First-principles data

crystal	symmetry	system	theory	distance from the Sb atom to its nearest neighbour, P (charge -1) [Å]	displacement of the Sb atom from the lattice site (charge -1) [Å]
GaAl3P4	P-43m, no. 215	Sb substituting for Ga (Sb_Ga), ordered alloy	DD-RSH-CAM	2.58	0.71